{"compound": "LiBeN", "space_group": "P4/nmm, #129", "method": "vdW-DF3-opt2", "ρ [g/cm3]": 2.34, "energy above the convex hull of competing phases [meV per atom]": -81}